Computed values

When orthorhombic Cu$_{2}$ZnSiS$_{4}$ (-0.75% strain applied along the [001] axis) is calculated with DFT-HSE06, the longest Zn bond length in the first coordination shell is 2.381 angstrom.
When ordered Mg$_{0.5}$Zn$_{0.5}$O (space group C2/m, monoclinic) (+1.5% equibiaxial strain in (001)) is calculated with DFT-r2SCAN, the longest Zn bond length in the first coordination shell is 2.173 angstrom and the (001) out-of-plane strain is -0.898 %.
When ZnN$_{6}$ (space group C2, monoclinic) (under 2 GPa) is calculated with DFT-r2SCAN, the longest Zn bond length in the first coordination shell is 2.042 angstrom and the (V − V$_{0}$)/V$_{0}$ is -7.613 %.
When ordered Ca$_{4}$Mg$_{2.5}$Zn$_{0.5}$ (space group Cmmm, orthorhombic) is calculated with DFT-r2SCAN, the longest Zn bond length in the first coordination shell is 3.295 angstrom.